Computed values

Compound & Space group & Functional & Remark & Energy relative to the composition-weighted average of NiPt and AlPt in their P4/mmm forms [meV/atom] \\
\hline
AlNi$_{3}$Pt$_{4}$ & I4/mmm & HSE06 & doubtful: the cell and its end members may not have kept one structure & -78.30 \\